Calculated properties

Ac2ThO4Te in P4/mmm by DD-r2SCANH with spin-orbit coupling → excess of the least direct gap over the band gap by DD-r2SCANH 0.04 eV
HgCd2Br6 in P-31m by DD-r2SCANH with spin-orbit coupling → excess of the least direct gap over the band gap by DD-r2SCANH 0.22 eV
B2O3 in R3 by DD-r2SCANH → excess of the least direct gap over the band gap by DD-r2SCANH 0.30 eV
double perovskite Ba2YSbO6 by DD-r2SCANH with spin-orbit coupling → excess of the least direct gap over the band gap by DD-r2SCANH 0.00 eV
In2GaAlO6 in P-6m2 by DD-r2SCANH with spin-orbit coupling → excess of the least direct gap over the band gap by DD-r2SCANH 0.31 eV
calcite-type zinc carbonate by DD-r2SCANH with spin-orbit coupling → excess of the least direct gap over the band gap by DD-r2SCANH 0.99 eV
CaMg2SbN in P4/mmm by DD-r2SCANH with spin-orbit coupling → excess of the least direct gap over the band gap by DD-r2SCANH 0.00 eV
RbCaAs in P4/nmm by DD-r2SCANH with spin-orbit coupling → excess of the least direct gap over the band gap by DD-r2SCANH 0.14 eV
thallium tetrafluoroaluminate in C2/c by DD-r2SCANH with spin-orbit coupling → excess of the least direct gap over the band gap by DD-r2SCANH 0.25 eV
CsGeF3 in R3m by DD-r2SCANH with spin-orbit coupling → excess of the least direct gap over the band gap by DD-r2SCANH 0.00 eV
NaGaGeSe4 in I-4 by DD-r2SCANH with spin-orbit coupling → excess of the least direct gap over the band gap by DD-r2SCANH 0.00 eV
ZnGeSbP in Cc by DD-r2SCANH with spin-orbit coupling → excess of the least direct gap over the band gap by DD-r2SCANH 0.15 eV
Rb2MgH4 in Pnma by DD-r2SCANH with spin-orbit coupling → excess of the least direct gap over the band gap by DD-r2SCANH 0.01 eV
PbLa2Se4 in I-42d by DD-r2SCANH with spin-orbit coupling → excess of the least direct gap over the band gap by DD-r2SCANH 0.04 eV
Tl4BSe3Br in R3m by DD-r2SCANH with spin-orbit coupling → excess of the least direct gap over the band gap by DD-r2SCANH 0.31 eV
Sr3BiBr3 in Pm-3m by DD-r2SCANH with spin-orbit coupling → excess of the least direct gap over the band gap by DD-r2SCANH 0.00 eV
Sr2GeO4 in Fddd by DD-r2SCANH with spin-orbit coupling → excess of the least direct gap over the band gap by DD-r2SCANH 0.11 eV
TlGeSbO6 in P312 by DD-r2SCANH with spin-orbit coupling → excess of the least direct gap over the band gap by DD-r2SCANH 0.19 eV
ThCr2Si2-type BaCu2S2 by DD-r2SCANH with spin-orbit coupling → excess of the least direct gap over the band gap by DD-r2SCANH 0.00 eV
aluminum antimonate in I41md by DD-r2SCANH with spin-orbit coupling → excess of the least direct gap over the band gap by DD-r2SCANH 0.00 eV
lanthanum oxytelluride in I4/mmm by DD-r2SCANH with spin-orbit coupling → excess of the least direct gap over the band gap by DD-r2SCANH 0.18 eV
potassium iodide in P63/mmc by DD-r2SCANH with spin-orbit coupling → excess of the least direct gap over the band gap by DD-r2SCANH 0.00 eV
K2AuAs in Cmcm by DD-r2SCANH with spin-orbit coupling → excess of the least direct gap over the band gap by DD-r2SCANH 0.03 eV
Li2SrTiO4 in I-42m by DD-r2SCANH with spin-orbit coupling → excess of the least direct gap over the band gap by DD-r2SCANH 0.04 eV